Calculated properties

Formula  Case  Functional  Remark  Result
Cd-substituted perovskite SrTiO3 (1 Cd on Sr sites per 8 formula units)  stress-free, space group C2, pseudocubic axes a ≤ b ≤ c, single domain at 0 K and fixed strain  r2SCAN+rVV10 with PBEsol's Born charges and ε∞  this method missed its lab check; a very soft mode makes the permittivity uncertain along one axis; functionals disagree on whether it's polar; the cell is polar, so this may be a frozen ferroelectric's response; omits the quantum motion that keeps real SrTiO3 non-polar  orientationally averaged static dielectric constant 387; a-axis static dielectric constant 268; static relative permittivity along the b axis 268; static εr along c 630
lanthanum- and fluorine-doped tetragonal ZrO2 (space group P42/nmc) with La on 12.5% of the cation sites and F on 6.25% of the anion sites  zero external stress, random alloy modelled by one Zr28La4O60F4 SQS  r2SCAN  the same calculation in r2SCAN+rVV10 missed its lab check; the tetragonal cell is distorted, and is tetragonal only on average  ⟨ε^S⟩, static relative permittivity 38.9; lowest eigenvalue of the clamped static dielectric tensor 22.4; middle eigenvalue of the static dielectric tensor at fixed strain 44.7; largest eigenvalue of the static dielectric tensor at fixed strain 49.5
Pca2₁ ZrO2 with 3.12% Sr on cation sites, compensated by vacancies on 1.56% of O sites  film orientation (111), -2% biaxial strain, Zr31SrO63 simulation cell, one quasi-random structure  PBEsol  not checked against measurements  ⟨ε^S⟩, static relative permittivity 25.5; static relative permittivity εr along the film normal at constant strain 27.3; average high-frequency dielectric constant ε∞ 5.46; εa at fixed strain (static, long axis) 21.7; κ along b (static, fixed strain) 26.4; ε33^S (static, polar axis c) 28.5
Ruddlesden-Popper Sr2TiO4 with 2 Sn for Ti in 4 formula units  lowest arrangement found, stress-free, space group Cmmm, the ideal Ruddlesden-Popper cell's axes a ≤ b, single domain at 0 K and fixed strain  r2SCAN+rVV10 with PBEsol's Born charges and ε∞  this method missed its lab check; its symmetry isn't settled  orientationally averaged static dielectric constant 24.8; a-axis static dielectric constant 29.0; static relative permittivity along the b axis 29.0; static εr along c 16.2
m-ZrO2 (P21/c) with Ce on 12.5% of cation sites, arranged so the dopants fill neighbouring cation planes in turn, the planes normal to the polar phase's b axis  no applied stress or strain, modeled with a Zr28Ce4O64 cell  r2SCAN+rVV10  -  ⟨ε^S⟩, static relative permittivity 21.8; lowest eigenvalue of the clamped static dielectric tensor 18.4; middle eigenvalue of the static dielectric tensor at fixed strain 22.6; largest eigenvalue of the static dielectric tensor at fixed strain 24.3
tetragonal (P42/nmc) ZrO2:Al with Al at a cation-site fraction of 6.25% and compensating V_O at an O-site fraction of 1.56%  zero external stress, random alloy modelled by one Zr30Al2O63 SQS  PBEsol  the same calculation in r2SCAN+rVV10 missed its lab check  ⟨ε^S⟩, static relative permittivity 44.3; lowest eigenvalue of the clamped static dielectric tensor 20.7; middle eigenvalue of the static dielectric tensor at fixed strain 47.9; largest eigenvalue of the static dielectric tensor at fixed strain 64.4
Sn-substituted perovskite BaTiO3 (5 Sn on Ti sites per 8 formula units)  one quasi-random cell, stress-free, space group Amm2, pseudocubic axes a ≤ b ≤ c, single domain at 0 K and fixed strain  LDA  the same calculation in r2SCAN+rVV10 missed its lab check  orientationally averaged static dielectric constant 26.8; a-axis static dielectric constant 27.9; static relative permittivity along the b axis 26.3; static εr along c 26.3
tetragonal ZrO2 (P42/nmc) whose cation sites are 12.5% Al and 6.25% Si and whose O sites are 3.12% vacant for charge compensation  zero external stress, random alloy modelled by one Zr26Al4Si2O62 SQS  r2SCAN+rVV10  this method missed its lab check  ⟨ε^S⟩, static relative permittivity 31.2; lowest eigenvalue of the clamped static dielectric tensor 20.0; middle eigenvalue of the static dielectric tensor at fixed strain 34.5; largest eigenvalue of the static dielectric tensor at fixed strain 39.1
rutile TiO2  (001) film clamped to the lattice of WO2, space group I-4, the ideal rutile cell's axes a ≤ b, single domain at 0 K and fixed strain  LDA  the same calculation in r2SCAN+rVV10 missed its lab check; undoped rutile TiO2 comes out much too soft  orientationally averaged static dielectric constant 47.6; static relative permittivity along the film normal 72.3; a-axis static dielectric constant 35.2; static relative permittivity along the b axis 35.2; static εr along c 72.3
ZrO2:(Lu,Nb) in the polar Pca2₁ phase, on 12.5% and 12.5% of cation sites respectively  zero external stress, random alloy modelled by one Zr24Lu4Nb4O64 SQS  HSE06  -  ⟨ε^S⟩, static relative permittivity 27.1; εa at fixed strain (static, long axis) 22.1; κ along b (static, fixed strain) 29.4; ε33^S (static, polar axis c) 29.7
monoclinic (P21/c) ZrO2 with Y on 18.8% of the cation sites and compensating vacancies on 4.69% of the O sites  stress-free, one quasi-random Zr26Y6O61 cell  PBEsol  -  ⟨ε^S⟩, static relative permittivity 19.5; average high-frequency dielectric constant ε∞ 5.00; lowest eigenvalue of the clamped static dielectric tensor 17.3; middle eigenvalue of the static dielectric tensor at fixed strain 20.0; largest eigenvalue of the static dielectric tensor at fixed strain 21.3
tetragonal P42/nmc Hf0.5Zr0.5O2 with Si substituting 6.25% of the cations  -3% biaxial strain relative to the polar phase's (001) plane, lowest-energy orientation for this phase, one Hf15Zr15Si2O64 SQS cell  PBEsol  the same calculation in r2SCAN+rVV10 missed its lab check; the tetragonal cell is distorted, and is tetragonal only on average  ⟨ε^S⟩, static relative permittivity 26.7; static relative permittivity perpendicular to the film (constant strain, fourfold axis normal to the film) 20.3; lowest eigenvalue of the clamped static dielectric tensor 20.1; middle eigenvalue of the static dielectric tensor at fixed strain 28.4; largest eigenvalue of the static dielectric tensor at fixed strain 31.6